When the (001) face of PbTe<sub>2</sub> (Pa-3) (15.3 Å film) is calculated with HSEsol, the calculated band gap E<sub>g</sub> is 1.00 eV.

We ran PBEsol+DMFT on a slab cut parallel to the (100) plane of lanthanum vanadite (LaVO<sub>3</sub>) (about 8 Å thick) (remark: not the ground state) and found that its calculated band gap E<sub>g</sub> is 0.52 eV.

We ran HSE on the (100) face of SnGe<sub>4</sub>C (I-4m2) (5.7 Å film, hydrogen-capped) and found that its calculated band gap E<sub>g</sub> is 0.40 eV.

When Si<sub>8</sub>P<sub>7</sub>N (Cm) is calculated with vdW-DF2, the calculated band gap E<sub>g</sub> is 0.29 eV.

We ran HSE on In<sub>5</sub>SnSbAs<sub>2</sub>Te (P1) and found that its calculated band gap E<sub>g</sub> is 0.18 eV.

We ran WC on the (110) face of HfPdCu (I4mm) (14.3 Å film) and found that its calculated band gap E<sub>g</sub> is 0.00 eV.

When MgHg<sub>2</sub>STe<sub>2</sub> (P1) is calculated with HSE, the calculated band gap E<sub>g</sub> is 0.87 eV.

When the (110) face of Ba<sub>5</sub>Ga<sub>2</sub>Bi<sub>5</sub> (C2/m) (4.5 Å film) is calculated with r²SCAN, the calculated band gap E<sub>g</sub> is 0.00 eV.

We ran HSE on YZrGe (P4/nmm) and found that its calculated band gap E<sub>g</sub> is 0.00 eV.

We ran SCAN0 on ordered Mg<sub>0.8</sub>Zn<sub>0.2</sub>S<sub>0.2</sub>Te<sub>0.6</sub>Se<sub>0.2</sub> (P1) and found that its calculated band gap E<sub>g</sub> is 3.91 eV.

When a two-dimensional (2D) nanosheet of Zr<sub>2</sub>TaSe<sub>6</sub> (C2/m) (1 layer) is calculated with rVV10, the calculated band gap E<sub>g</sub> is 0.00 eV.

When Ba<sub>8</sub>ZnGa<sub>2</sub> (C2/m) is calculated with HSE, the calculated band gap E<sub>g</sub> is 0.00 eV.

When Cs<sub>2</sub>MgCl<sub>4</sub> (I4/mmm) is calculated with N12-SX, the calculated band gap E<sub>g</sub> is 6.31 eV.

When the (10-10) face of AuCu<sub>2</sub>Sn<sub>3</sub> (P-3m1) (10.9 Å film) is calculated with HSE12s, the calculated band gap E<sub>g</sub> is 0.00 eV.

When the (010) surface of BaHOCl (Pnma) (11.9 Å film) is calculated with GGA-PBEsol, the calculated band gap E<sub>g</sub> is 4.53 eV.

When the (100) surface of HfTiB4 (I-4m2) (8.0 Å film) is calculated with SCAN, the calculated band gap E<sub>g</sub> is 0.00 eV.